First-principles data

crystal & symmetry & system & theory & d$_{NN}$(B–Se) at q = 0 [Å] & displacement of B from the lattice site in charge state 0 [Å] & d$_{NN}$(B–Se) at q = -2 [Å] & displacement of B from the lattice site in charge state -2 [Å] \\
\hline
monoclinic As$_{2}$Se$_{3}$ & P2$_{1}$/c, no. 14 & B$_{\mathrm{As}}$ center, 4e Wyckoff site, 3 Se neighbours, mean distance 2.42 Å & HSE & 1.94 & 0.96 & 2.00 & 0.79 \\